Calculated properties

- monoclinic Al₈N₂AsP₃Sb₂ in No. 5: SevenNet-0 (machine-learned potential) enthalpy of formation -0.49 eV/atom
- hexagonal KIrS₂ in No. 194: DFT (PBEsol) elastic stiffness constant C13 42.90 GPa, elastic stiffness constant C33 86.63 GPa, elastic stiffness constant C44 32.15 GPa, Poisson's ratio (Hill) 0.273, polycrystalline longitudinal sound velocity 4.564 km s⁻¹, transverse wave speed cT in a polycrystalline solid 2.552 km s⁻¹
- UOS in P4/nmm: DFT (PBEsol) incompressibility 141 GPa
- monoclinic Sn₄Zn₂S₃Se₃ in No. 12: SOGGA calculated Eg 0.00 eV
- monoclinic Rb₂NbBr₂I₄ in No. 12, uniaxial strain ∥ [100]: +0.5%: r2SCAN meta-GGA calculated Eg 0.00 eV
- trigonal RuCo₆Ag₃ in No. 156, uniaxial strain ∥ [11̄00]: +2.4%: MACE-MPA-0 (machine-learned potential) strain energy per atom 4.872 meV/atom, stress along the uniaxial loading direction (positive for tension) 4.716 GPa
- rhombohedral C₅As₄ in No. 161: r²SCAN+D4 calculated direct gap Eg,dir 2.154 eV
- orthorhombic Ca₃Ti₂O₇ in No. 36, (001) biaxial strain, ε = +0.75%: PET-OMAD-S (machine-learned potential) strain energy per atom 1.077 meV/atom, mean biaxial stress (tension positive) 1.913 GPa